Formula & Case & Theory & Remark & ΔBE(Hf 4f7/2) vs. the substrate peak [eV] & Initial-state contribution to the Hf 4f7/2 core-level shift relative to the substrate peak [eV] & Final-state term of ΔE$_B$(Hf 4f7/2) relative to the substrate peak [eV] \\
\hline
hydroxylated m-HfO$_2$($\bar{1}$11) with terminal and bridging OH coverages of 2.3 and 2.3 nm⁻² & Hf atom (in C6H15HfN2; bonded to 2 N and C, and to 2 O of the surface) of the adsorbed product of the step O-Hf(NEtMe)3* → O-Hf(NEtMe)(NMeCHMe)* + HNEtMe (earlier: Hf(NEtMe)4 binds at O-H and loses NEtMe as HNEtMe), areal coverage of 0.76 per square nanometer & r²SCAN ΔSCF on r²SCAN+rVV10 geometries & its lab check passed, but had no case like this; the product may have lower forms; less sure for a transition metal in a compound & -0.89 & -0.84 & -0.05 \\